{"formula": "Ni3Ga intermetallic", "sg": "I4/mmm, tetragonal", "xc": "r2SCAN", "interband ε2 (0.5 eV)": 39, "interband ε2 (0.75 eV)": 43, "interband ε2 (1 eV)": 46, "interband ε2 (1.25 eV)": 43, "interband ε2 (1.5 eV)": 32, "interband ε2 (2 eV)": 19}
{"formula": "Rh5Zn2Sn intermetallic", "sg": "I4/mmm, tetragonal", "xc": "r2SCAN", "interband ε2 (0.5 eV)": 59, "interband ε2 (0.75 eV)": 56, "interband ε2 (1 eV)": 63, "interband ε2 (1.25 eV)": 54, "interband ε2 (1.5 eV)": 43, "interband ε2 (2 eV)": 27}
{"formula": "Ba3Cu2Sb4", "sg": "C2/m", "xc": "r2SCAN+rVV10", "interband ε2 (3 eV)": 10, "interband ε2 (5 eV)": 7.0}
{"formula": "Ta5NbMo4 intermetallic", "sg": "P4/mmm, tetragonal", "xc": "r2SCAN", "interband ε2 (0.5 eV)": 86, "interband ε2 (0.75 eV)": 40, "interband ε2 (1 eV)": 25, "interband ε2 (1.25 eV)": 24, "interband ε2 (1.5 eV)": 19, "interband ε2 (2 eV)": 16}
{"formula": "Hf2IrIn intermetallic", "sg": "P4/mmm, tetragonal", "xc": "r2SCAN", "interband ε2 (3 eV)": 17, "interband ε2 (5 eV)": 14}
{"formula": "CuTi2Se4", "sg": "Fd-3m", "xc": "r2SCAN", "interband ε2 (0.5 eV)": 17, "interband ε2 (0.75 eV)": 9.3, "interband ε2 (1 eV)": 11, "interband ε2 (1.25 eV)": 8.4, "interband ε2 (1.5 eV)": 9.0, "interband ε2 (2 eV)": 11}
{"formula": "TiTaNbPd intermetallic", "sg": "F-43m, cubic", "xc": "r2SCAN", "interband ε2 (3 eV)": 19, "interband ε2 (5 eV)": 11}
{"formula": "ScTiRuIr", "sg": "F-43m", "xc": "r2SCAN", "interband ε2 (0.5 eV)": 68, "interband ε2 (0.75 eV)": 43, "interband ε2 (1 eV)": 36, "interband ε2 (1.25 eV)": 35, "interband ε2 (1.5 eV)": 44, "interband ε2 (2 eV)": 23}
{"formula": "La3Mg2In4 intermetallic", "sg": "C2/m, monoclinic", "xc": "r2SCAN", "interband ε2 (3 eV)": 11, "interband ε2 (5 eV)": 6.2}
{"formula": "FeCo3Ir4 intermetallic", "sg": "I4/mmm, tetragonal", "xc": "r2SCAN", "interband ε2 (3 eV)": 15, "interband ε2 (5 eV)": 7.3}
{"formula": "Pt5Cu7", "sg": "C222", "xc": "r2SCAN", "interband ε2 (3 eV)": 11, "interband ε2 (5 eV)": 5.2}
{"formula": "CaAl7 intermetallic", "sg": "Fm-3m, cubic", "xc": "r2SCAN", "interband ε2 (3 eV)": 10, "interband ε2 (5 eV)": 2.7}
{"formula": "PtCuAg2 intermetallic", "sg": "P4mm, tetragonal", "xc": "r2SCAN", "interband ε2 (3 eV)": 8.3, "interband ε2 (5 eV)": 4.4}
{"formula": "Nb (columbium)", "sg": "Fddd, orthorhombic", "xc": "r2SCAN", "interband ε2 (3 eV)": 21, "interband ε2 (5 eV)": 13}
{"formula": "Ni8Sn intermetallic", "sg": "I4/mmm, tetragonal", "xc": "r2SCAN", "interband ε2 (3 eV)": 10, "interband ε2 (5 eV)": 6.9}
{"formula": "Ca3Al2Sn4 intermetallic", "sg": "C2/m, monoclinic", "xc": "r2SCAN", "interband ε2 (3 eV)": 22, "interband ε2 (5 eV)": 5.6}
{"formula": "Ca2Pt7Al12 intermetallic", "sg": "P-6, hexagonal", "xc": "r2SCAN", "interband ε2 (0.5 eV)": 61, "interband ε2 (0.75 eV)": 40, "interband ε2 (1 eV)": 42, "interband ε2 (1.25 eV)": 37, "interband ε2 (1.5 eV)": 25, "interband ε2 (2 eV)": 18}
{"formula": "face-centered cubic platinum", "xc": "r2SCAN", "interband ε2 (0.5 eV)": 98, "interband ε2 (0.75 eV)": 65, "interband ε2 (1 eV)": 48, "interband ε2 (1.25 eV)": 38, "interband ε2 (1.5 eV)": 30, "interband ε2 (2 eV)": 20}
{"formula": "ScHf2Zn intermetallic", "sg": "I4/mmm, tetragonal", "xc": "r2SCAN", "interband ε2 (3 eV)": 12, "interband ε2 (5 eV)": 8.6}
{"formula": "strontium zinc silicide Sr3Zn2Si3", "sg": "Cmcm, orthorhombic", "xc": "r2SCAN", "interband ε2 (0.5 eV)": 14, "interband ε2 (0.75 eV)": 17, "interband ε2 (1 eV)": 16, "interband ε2 (1.25 eV)": 12, "interband ε2 (1.5 eV)": 13, "interband ε2 (2 eV)": 13}
{"formula": "PtIn6Bi2", "sg": "P-62m", "xc": "r2SCAN+rVV10", "interband ε2 (0.5 eV)": 104, "interband ε2 (0.75 eV)": 72, "interband ε2 (1 eV)": 66, "interband ε2 (1.25 eV)": 63, "interband ε2 (1.5 eV)": 47, "interband ε2 (2 eV)": 30}
{"formula": "calcium platinum zinc germanide Ca2PtZn3Ge4", "sg": "P-4m2, tetragonal", "xc": "r2SCAN", "interband ε2 (0.5 eV)": 59, "interband ε2 (0.75 eV)": 33, "interband ε2 (1 eV)": 32, "interband ε2 (1.25 eV)": 26, "interband ε2 (1.5 eV)": 14, "interband ε2 (2 eV)": 14}
{"formula": "Ca5B3N6", "sg": "Im-3m, cubic", "xc": "r2SCAN", "interband ε2 (0.5 eV)": 20, "interband ε2 (0.75 eV)": 4.5, "interband ε2 (1 eV)": 1.5, "interband ε2 (1.25 eV)": 1.3, "interband ε2 (1.5 eV)": 0.71, "interband ε2 (2 eV)": 0.55}
{"formula": "La2Rh3Ga intermetallic", "sg": "R-3m, rhombohedral", "xc": "r2SCAN", "interband ε2 (0.5 eV)": 34, "interband ε2 (0.75 eV)": 32, "interband ε2 (1 eV)": 35, "interband ε2 (1.25 eV)": 34, "interband ε2 (1.5 eV)": 28, "interband ε2 (2 eV)": 26}